Calculated properties

- Sc3AsTe3 [P21/m], holes: r2SCAN + SOC (remark: The undoped crystal's own electrons and holes change the coefficient by 10 μV/K or more up to 10²⁰ per cm³ at 300 K, up to 10²¹ at 600 K and up to 10²¹ at 900 K, and the second set's often at heavier doping and lower temperature too. Those values, of which some even have their sign reversed, hang on the overlap, and on giving electrons and holes the same relaxation time. r2SCAN can close a real gap) thermoelectric power at 300 K and a carrier density of 1e+18 cm⁻³ -7 μV/K, thermoelectric power at 300 K and a carrier density of 1e+19 cm⁻³ -7 μV/K, thermoelectric power at 300 K and a carrier density of 1e+20 cm⁻³ -2 μV/K, thermoelectric power at 300 K and a carrier density of 1e+21 cm⁻³ 11 μV/K
- Mg3Al2N4 [C2/c]: r2SCAN RMS atomic displacement (Mg, a axis, 298 K) 0.088 Å, square root of the b-axis mean-square displacement of Mg at 298 K 0.068 Å, Mg c-axis RMS displacement at 298 K 0.078 Å, RMS atomic displacement (Al, a axis, 298 K) 0.062 Å, square root of the b-axis mean-square displacement of Al at 298 K 0.060 Å, Al c-axis RMS displacement at 298 K 0.059 Å
- BaRuSbO6 [P312], at 300 K: r2SCAN phonon frequency below which 50% of the heat is carried for a grain size of 100 nm 80 cm⁻¹, phonon frequency below which 90% of the heat is carried for a grain size of 100 nm 271 cm⁻¹
- La2MgZnS5 [Cmc21]: r2SCAN RMS atomic displacement (La, a axis, 298 K) 0.073 Å, square root of the b-axis mean-square displacement of La at 298 K 0.088 Å, La c-axis RMS displacement at 298 K 0.090 Å, RMS atomic displacement (Mg, a axis, 298 K) 0.108 Å, square root of the b-axis mean-square displacement of Mg at 298 K 0.096 Å, Mg c-axis RMS displacement at 298 K 0.102 Å